DFT results

gaseous Si(NH2)(NMe2), name: amido(dimethylamido)silicon / ωB97M-V//ωB97X-D3(BJ) / ground-state spin multiplicity 1
the aqueous cleavage of the Si-Si bond of Si(OSiH3)(SiH3)(OH)-SiH3 (a cluster model of silicon with oxygen) by HF2⁻, 3 further explicit waters, etchant at 1 mol/L, associative path / ωB97M-V/SMD//B3LYP-D4 (remark: this method missed its lab check) / Gibbs energy barrier at 25 °C (largest rise from the reactants or any minimum reached first) 47.6 kJ/mol / log10 of the Eyring rate per bond in s⁻¹ (25 °C, 1 mol/L of etchant) 4.5 / log10 of the second-order Eyring rate constant per bond in L mol⁻¹ s⁻¹ (25 °C, dilute limit) 4.5
half-monolayer (2×1) phase of O in triply coordinated sites on Mo(110), surface Mo atom (bonded to 2 O and 10 Mo, and to Cl of the adsorbate; 1.1 Å below the adsorbate-free surface's top heavy atom) beside intact adsorbed AlMe2Cl, coverage 0.89 per nm² / r²SCAN on r²SCAN+rVV10 geometries (remark: at best metastable, as a reacted form is lower) / Bader charge of Mo (ground state) 0.63 e / Bader charge of Mo (with the core hole, counting its charge) 0.18 e
3C-SiC, Mo_Si defect, charge +2, no free-carrier scattering / r²SCAN + T-matrix and Boltzmann transport (remark: this method missed its lab check on dopants that give free carriers; the defect's scattering is probably a little low; may not be converged in the phonon mesh; rough, as it's largely extrapolated to long waves) / lattice thermal conductivity at 300 K (1e21 defects/cm³) 75.5 W/(m K)
amorphous SiO2 surface bearing 4.1 OH groups per nm², bis(cyclopentadienyl)ruthenium adsorbed on a full inhibitor layer of bis(dimethylamino)dimethylsilane (bound by SiMe2(NMe2)2 + H* → SiC4H12N* + C2H7N; 2.1 per nm²), less one molecule per cell,, 1.45 nm² cell / transition-state theory on ωB97M-V//r²SCAN+rVV10 (remark: not checked against measurements; one patch of a glass that a learned potential made; the reference layer relaxed to a lower form; the slab has a lower form; with estimated vibrations) / Arrhenius activation energy of molecular desorption (250 °C) 0.70 eV / log10 of the rate constant of molecular desorption in s⁻¹ (150 °C) 7.9 / log10 of the rate constant of molecular desorption in s⁻¹ (250 °C) 9.6 / log10 of the rate constant of molecular desorption in s⁻¹ (350 °C) 10.6
bare Ru(10-10), reaction HfCl4 → HfCl3* + Cl*, 0.92 nm² cell / r²SCAN+rVV10 (remark: this method missed its lab check on barriers; r2SCAN+rVV10's magnetism here may be an artefact) / activation barrier (from the adsorbed state) 0.27 eV / transition-state energy (relative to the separated reactants) -4.08 eV
Nb/N co-substituted polar orthorhombic Hf0.5Zr0.5O2, Nb at 12.5% of the cation sublattice and N at 6.25% of the anion sublattice, stress-free, one quasi-random Hf14Zr14Nb4O60N4 cell / r²SCAN+rVV10 (remark: not checked against measurements) / calculated band gap (counting any defect levels) 3.0 eV
clean GaAs(001)-β2(2×4), reaction H2S(g) → SH* + H* (dissociative adsorption) at the two atoms of one dimer (bare As and bare As), the dimer is a top one, 2.55 nm² cell / r²SCAN+rVV10 (remark: this method missed its lab check on barriers; the saddle may be that of another motion) / activation barrier (from an intermediate) 1.62 eV / transition-state energy (relative to the separated reactants) 0.54 eV / reverse barrier (from an intermediate) 1.03 eV
monoclinic ZrO2, La_Zr defect, charge +2, spin 3/2, about C1 symmetry, nucleus: Zr with 7 O at 2.03 to 2.33 Å, 5.72 Å from the atom with the most spin / HSE06 (remark: a lower, rearranged state exists; the isotropic part lacks core polarization) / axial ⁹¹Zr hyperfine coupling b (A∥ = a + 2b) -1.41 MHz
clean (100) surface of silicon with p(2×2) ordering of buckled dimers, N atom (bonded to 2 C and Al, and to Si of the surface; one of 2 alike) of intact adsorbed Al(NMe2)3, coverage 0.85 per nm² / r²SCAN+rVV10 / shortest bond length N-C 1.48 Å / longest bond length N-C 1.49 Å / bond length N-Al 2.08 Å / bond length N-Si (to the surface) 1.90 Å / height above the adsorbate-free surface's top heavy atom 1.5 Å
gaseous Al(CH3)2 / ωB97M-V//ωB97X-D3(BJ) / ground-state spin multiplicity 2
TaBr4 adsorbed on Si-terminated TaSi2(10-12) / rev-vdW-DF2 (remark: this method missed its lab check) / adsorption energy (negative if bound) -3.12 eV / formation energy (against Ta(s), HBr(g) and H2(g)) -5.44 eV